Calculated properties

1. VMg3O4 (#13): r2SCAN+rVV10 (remark: doubtful) hole effective mass (harmonic mean over directions) 3.815 m₀